Computed values

| Compound | Space group | Method | Remark | Static dielectric constant |
|---|---|---|---|---|
| ordered In0.5Ga0.5S | R3m, no. 160 | PBE+D3(BJ) | doubtful | 9.6 |